DFT results

formula  case  method  remark  shortest distance from the molecule's O to an inhibitor's H [angstrom]  vertical position of the precursor's Ru atom relative to the topmost non-hydrogen atom of the unperturbed layer, positive above [angstrom]  net QTAIM (Bader) charge of the adsorbed species [e]
a-SiO2 with an OH site density of 4.1 sites/nm²  RuO4 adsorbed on a full inhibitor layer of 1,2,4-triazole (bound by triazole + OH* → C2H2N3* + H2O; 3.4 per nm²), less one molecule per cell,, 1.45 nm² cell  r2SCAN+rVV10  one patch of a glass that a learned potential made; the slab has a lower form  2.18  -1.6  -0.05